Computed values

## Sr3Bi2Se4Te2 (R-3m), at the lattice parameters of Sr3Bi2S4Te2
HSE06+D3(BJ) results
calculated Eg^dir: 1.062 eV

## GaBr2I (P-1), pressure: 2 GPa
PET-OMat-S+D3(BJ) (machine-learned potential) results
remark: without LO-TO splitting
highest Γ-point phonon frequency: 308 cm-1